Computed values

diamond-cubic germanium, substitutional P impurity (P_Ge), 1 in 54 by SevenNet-0 (machine-learned potential) => energy of substitution -0.01 eV